First-principles data

optB88-vdW on rev-vdW-DF2 geometries run on hydroxylated monoclinic-phase HfO2 (-111) bearing 2.3/nm² terminal OH and 2.3/nm² bridging OH, ordered monolayer of the silanetriol C18H40O3Si (O-H* + R-Si(OH)3 → O-Si(OH)2R* + H2O, R = octadecyl), 2.29 molecules per nm², 1 per cell (remark: not checked against measurements; the silanes aren't cross-linked; protons moved, so the layer isn't quite the equation's product; includes a rearrangement of the surface) finished: reaction energy per molecule relative to the uncoated surface and gas-phase molecules (negative = favorable) = -3.68 eV
BEEF-vdW on rev-vdW-DF2 geometries run on bare ZnO(10-10) in the wurtzite structure, ordered monolayer of the phosphonic acid C11H26NO3P (R-PO(OH)2 → RPO3H* + H*, R = 11-aminoundecyl, H* on a surface anion), 2.39 molecules per nm², 2 per cell (remark: not checked against measurements; protons moved, so the layer isn't quite the equation's product) finished: reaction energy per molecule relative to the uncoated surface and gas-phase molecules (negative = favorable) = -3.73 eV
r2SCAN+rVV10 on rev-vdW-DF2 geometries run on pristine RuAl(110), ordered monolayer of the alcohol C10H5F17O (R-OH → RO* + ½ H2, R = 1H,1H,2H,2H-perfluorodecyl), 3.19 molecules per nm², 2 per cell (remark: not checked against measurements; r2SCAN+rVV10's magnetism here may be an artefact) finished: reaction energy per molecule relative to the uncoated surface and gas-phase molecules (negative = favorable) = -1.88 eV, substrate work function before coating = 4.82 eV
r2SCAN+rVV10 on rev-vdW-DF2 geometries run on bare Ag(111), ordered monolayer of the carboxylic acid C11H5F17O2 (R-COOH → RCOO* + ½ H2, R = 1H,1H,2H,2H-perfluorodecyl), 2.32 molecules per nm², 1 per cell (remark: not checked against measurements) finished: reaction energy per molecule relative to the uncoated surface and gas-phase molecules (negative = favorable) = -1.27 eV, substrate work function before coating = 4.53 eV
rev-vdW-DF2 run on pristine NiAl(110), ordered monolayer of the phosphonic acid C12H27O3P (R-PO(OH)2 → RPO3H* + ½ H2, R = dodecyl), 4.33 molecules per nm², 1 per cell (remark: not checked against measurements) finished: reaction energy per molecule relative to the uncoated surface and gas-phase molecules (negative = favorable) = -3.28 eV, SAM formation energy per area vs the unfunctionalized surface and gas-phase precursor (favorable when negative) = -14.2 eV/nm², substrate work function before coating = 4.95 eV
BEEF-vdW on rev-vdW-DF2 geometries run on clean Cu(100), ordered monolayer of the alcohol C10H5F17O (R-OH → RO* + ½ H2, R = 1H,1H,2H,2H-perfluorodecyl), 2.63 molecules per nm², 1 per cell (remark: not checked against measurements) finished: reaction energy per molecule relative to the uncoated surface and gas-phase molecules (negative = favorable) = -0.91 eV, substrate work function before coating = 4.74 eV
optB88-vdW on rev-vdW-DF2 geometries run on clean Rh(111), ordered monolayer of the thiol C10H5F17S (R-SH → RS* + ½ H2, R = 1H,1H,2H,2H-perfluorodecyl), 3.22 molecules per nm², 2 per cell (remark: not checked against measurements) finished: reaction energy per molecule relative to the uncoated surface and gas-phase molecules (negative = favorable) = -3.07 eV
rev-vdW-DF2 run on bare Ti(0001), ordered monolayer of the thiol C18H38S (R-SH → RS* + ½ H2, R = octadecyl), 3.85 molecules per nm², 2 per cell (remark: not checked against measurements; r2SCAN+rVV10's magnetism here may be an artefact; without spin, though the layer may be magnetic) finished: reaction energy per molecule relative to the uncoated surface and gas-phase molecules (negative = favorable) = -4.33 eV, SAM formation energy per area vs the unfunctionalized surface and gas-phase precursor (favorable when negative) = -16.7 eV/nm²
BEEF-vdW on rev-vdW-DF2 geometries run on bare WC(0001), ending in W, ordered monolayer of the carboxylic acid C19H38O2 (R-COOH → RCOO* + ½ H2, R = octadecyl), 4.55 molecules per nm², 1 per cell (remark: not checked against measurements; a carboxylate has bent over, and binds through its carbon too) finished: reaction energy per molecule relative to the uncoated surface and gas-phase molecules (negative = favorable) = -2.46 eV
r2SCAN+rVV10 on rev-vdW-DF2 geometries run on clean Ir(111), ordered monolayer of the thiol C2H6S (R-SH → RS* + ½ H2, R = ethyl), 4.49 molecules per nm², 2 per cell (remark: not checked against measurements; a thicker slab probably binds a little more strongly) finished: reaction energy per molecule relative to the uncoated surface and gas-phase molecules (negative = favorable) = -1.94 eV
r2SCAN+rVV10 on rev-vdW-DF2 geometries run on clean Pt(111), ordered monolayer of the phosphonic acid C2H7O3P (R-PO(OH)2 → RPO3H* + ½ H2, R = ethyl), 4.28 molecules per nm², 2 per cell (remark: not checked against measurements) finished: reaction energy per molecule relative to the uncoated surface and gas-phase molecules (negative = favorable) = -1.14 eV, substrate work function before coating = 5.84 eV
rev-vdW-DF2 run on clean Mo(110), ordered monolayer of the carboxylic acid C7H5F9O2 (R-COOH → RCOO* + ½ H2, R = 1H,1H,2H,2H-perfluorohexyl), 2.38 molecules per nm², 1 per cell (remark: not checked against measurements; a carboxylate has bent over, and binds through its carbon too) finished: reaction energy per molecule relative to the uncoated surface and gas-phase molecules (negative = favorable) = -2.78 eV, SAM formation energy per area vs the unfunctionalized surface and gas-phase precursor (favorable when negative) = -6.6 eV/nm²
r2SCAN+rVV10 on rev-vdW-DF2 geometries run on pristine TiN(100), ordered monolayer of the thiol C7H8S (R-SH → RS* + ½ H2, R = benzyl), 3.74 molecules per nm², 1 per cell (remark: not checked against measurements) finished: reaction energy per molecule relative to the uncoated surface and gas-phase molecules (negative = favorable) = -1.74 eV, substrate work function before coating = 2.80 eV
BEEF-vdW on rev-vdW-DF2 geometries run on clean Co(0001), ordered monolayer of the thiol C6H5F9S (R-SH → RS* + ½ H2, R = 1H,1H,2H,2H-perfluorohexyl), 2.72 molecules per nm², 1 per cell (remark: not checked against measurements) finished: reaction energy per molecule relative to the uncoated surface and gas-phase molecules (negative = favorable) = -1.64 eV, substrate work function before coating = 5.14 eV
optB88-vdW on rev-vdW-DF2 geometries run on bare tetragonal SrTiO3(001), SrO-ended, ordered monolayer of the phosphonic acid C12H27O3P (R-PO(OH)2 → RPO3H* + H*, R = dodecyl, H* on a surface anion), 3.3 molecules per nm², 1 per cell (remark: not checked against measurements; protons moved, so the layer isn't quite the equation's product; includes a rearrangement of the surface) finished: reaction energy per molecule relative to the uncoated surface and gas-phase molecules (negative = favorable) = -4.64 eV
rev-vdW-DF2 run on bare W(110), ordered monolayer of the alcohol C10H5F17O (R-OH → RO* + ½ H2, R = 1H,1H,2H,2H-perfluorodecyl), 2.83 molecules per nm², 1 per cell (remark: not checked against measurements) finished: reaction energy per molecule relative to the uncoated surface and gas-phase molecules (negative = favorable) = -2.27 eV, SAM formation energy per area vs the unfunctionalized surface and gas-phase precursor (favorable when negative) = -6.4 eV/nm², substrate work function before coating = 5.08 eV
optB88-vdW on rev-vdW-DF2 geometries run on pristine GaN(10-10), ordered monolayer of the thiol C11H24OS (R-SH → RS* + H*, R = 11-hydroxyundecyl, H* on a surface anion), 4.06 molecules per nm², 2 per cell (remark: not checked against measurements) finished: reaction energy per molecule relative to the uncoated surface and gas-phase molecules (negative = favorable) = -4.15 eV
r2SCAN+rVV10 on rev-vdW-DF2 geometries run on clean Ni(111), ordered monolayer of the phosphonic acid C12H11O3P (R-PO(OH)2 → RPO3H* + ½ H2, R = biphenyl-4-yl), 3.85 molecules per nm², 2 per cell (remark: not checked against measurements) finished: reaction energy per molecule relative to the uncoated surface and gas-phase molecules (negative = favorable) = -2.63 eV, substrate work function before coating = 5.01 eV
r2SCAN+rVV10 on rev-vdW-DF2 geometries run on clean rutile SnO2(110), ordered monolayer of the carboxylic acid C19H38O2 (R-COOH → RCOO* + H*, R = octadecyl, H* on a surface anion), 3.11 molecules per nm², 2 per cell (remark: not checked against measurements; sensitive to the slab's thickness) finished: reaction energy per molecule relative to the uncoated surface and gas-phase molecules (negative = favorable) = -4.10 eV
rev-vdW-DF2 run on pristine m-ZrO2(-111), ordered monolayer of the thiol C7H8S (R-SH → RS* + H*, R = benzyl, H* on a surface anion), 2.25 molecules per nm², 1 per cell (remark: not checked against measurements) finished: reaction energy per molecule relative to the uncoated surface and gas-phase molecules (negative = favorable) = -1.89 eV, SAM formation energy per area vs the unfunctionalized surface and gas-phase precursor (favorable when negative) = -4.3 eV/nm²
rev-vdW-DF2 run on bare rutile TiO2(110), ordered monolayer of the carboxylic acid C5H10O2 (R-COOH → RCOO* + H*, R = butyl, H* on a surface anion), 3.49 molecules per nm², 2 per cell (remark: not checked against measurements; sensitive to the slab's thickness; protons moved, so the layer isn't quite the equation's product) finished: reaction energy per molecule relative to the uncoated surface and gas-phase molecules (negative = favorable) = -1.90 eV, SAM formation energy per area vs the unfunctionalized surface and gas-phase precursor (favorable when negative) = -6.6 eV/nm²
r2SCAN+rVV10 on rev-vdW-DF2 geometries run on clean β-Ga2O3(010), ordered monolayer of the amine C4H11N (R-NH2 → RNH2*, R = butyl), 1.46 molecules per nm², 1 per cell (remark: not checked against measurements; the uncoated surface has a lower, rebuilt form) finished: reaction energy per molecule relative to the uncoated surface and gas-phase molecules (negative = favorable) = -2.41 eV
optB88-vdW on rev-vdW-DF2 geometries run on clean Ta(110), ordered monolayer of the thiol C6HF5S (R-SH → RS* + ½ H2, R = pentafluorophenyl), 3.26 molecules per nm², 2 per cell (remark: not checked against measurements; a ring has leant over, and binds through its carbons) finished: reaction energy per molecule relative to the uncoated surface and gas-phase molecules (negative = favorable) = -3.28 eV
rev-vdW-DF2 run on (111) face of Ge with one Ge–H bond per top-layer atom, ordered monolayer of the alkyne C12H5F17 (Ge-H* + R-C≡CH → Ge-CH=CHR*, R = 1H,1H,2H,2H-perfluorodecyl), 2.89 molecules per nm², 2 per cell (remark: not checked against measurements) finished: reaction energy per molecule relative to the uncoated surface and gas-phase molecules (negative = favorable) = -2.56 eV, SAM formation energy per area vs the unfunctionalized surface and gas-phase precursor (favorable when negative) = -7.4 eV/nm²
rev-vdW-DF2 run on clean Au(111), ordered monolayer of the alkyne C8H6 (R-C≡CH → RCC* + ½ H2, R = phenyl), 3.43 molecules per nm², 1 per cell (remark: not checked against measurements; without the herringbone reconstruction) finished: reaction energy per molecule relative to the uncoated surface and gas-phase molecules (negative = favorable) = -0.21 eV, SAM formation energy per area vs the unfunctionalized surface and gas-phase precursor (favorable when negative) = -0.7 eV/nm², substrate work function before coating = 5.47 eV
BEEF-vdW on rev-vdW-DF2 geometries run on α-Al2O3 (surface orientation (0001), no adsorbates), ordered monolayer of the carboxylic acid C8H8O2 (R-COOH → RCOO* + H*, R = benzyl, H* on a surface anion), 3.41 molecules per nm², 2 per cell (remark: not checked against measurements) finished: reaction energy per molecule relative to the uncoated surface and gas-phase molecules (negative = favorable) = -2.30 eV
optB88-vdW on rev-vdW-DF2 geometries run on bare RuO2(110), ordered monolayer of the carboxylic acid C7H6O2 (R-COOH → RCOO* + H*, R = phenyl, H* on a surface anion), 2.55 molecules per nm², 1 per cell (remark: not checked against measurements; r2SCAN+rVV10's magnetism here may be an artefact; without spin, though the layer may be magnetic) finished: reaction energy per molecule relative to the uncoated surface and gas-phase molecules (negative = favorable) = -3.08 eV
optB88-vdW on rev-vdW-DF2 geometries run on clean Ru(10-10), ordered monolayer of the phosphonic acid C12H27O3P (R-PO(OH)2 → RPO3H* + ½ H2, R = dodecyl), 4.36 molecules per nm², 1 per cell (remark: not checked against measurements) finished: reaction energy per molecule relative to the uncoated surface and gas-phase molecules (negative = favorable) = -3.86 eV
rev-vdW-DF2 run on bare AlN(10-10), ordered monolayer of the phosphonic acid C6H7O3P (R-PO(OH)2 → RPO3H* + H*, R = phenyl, H* on a surface anion), 2.59 molecules per nm², 2 per cell (remark: not checked against measurements; protons moved, so the layer isn't quite the equation's product) finished: reaction energy per molecule relative to the uncoated surface and gas-phase molecules (negative = favorable) = -6.64 eV, SAM formation energy per area vs the unfunctionalized surface and gas-phase precursor (favorable when negative) = -17.2 eV/nm²
rev-vdW-DF2 run on bare β-Mo2N(001), ordered monolayer of the thiol C4H10S (R-SH → RS* + ½ H2, R = butyl), 5.54 molecules per nm², 1 per cell (remark: not checked against measurements; r2SCAN+rVV10's magnetism here may be an artefact; the uncoated surface has a lower, rebuilt form) finished: reaction energy per molecule relative to the uncoated surface and gas-phase molecules (negative = favorable) = -2.25 eV, SAM formation energy per area vs the unfunctionalized surface and gas-phase precursor (favorable when negative) = -12.5 eV/nm²
r2SCAN+rVV10 on rev-vdW-DF2 geometries run on pristine m-WO3(001), ordered monolayer of the phosphonic acid C6H6F9O3P (R-PO(OH)2 → RPO3H* + H*, R = 1H,1H,2H,2H-perfluorohexyl, H* on a surface anion), 1.84 molecules per nm², 1 per cell (remark: not checked against measurements; protons moved, so the layer isn't quite the equation's product) finished: reaction energy per molecule relative to the uncoated surface and gas-phase molecules (negative = favorable) = -2.71 eV
rev-vdW-DF2 run on clean rutile GeO2(110), ordered monolayer of the phosphonic acid C10H6F17O3P (R-PO(OH)2 → RPO3H* + H*, R = 1H,1H,2H,2H-perfluorodecyl, H* on a surface anion), 3.74 molecules per nm², 2 per cell (remark: not checked against measurements; sensitive to the slab's thickness; a proton has passed between the heads, so the equation gives their average form) finished: reaction energy per molecule relative to the uncoated surface and gas-phase molecules (negative = favorable) = -3.15 eV, SAM formation energy per area vs the unfunctionalized surface and gas-phase precursor (favorable when negative) = -11.8 eV/nm²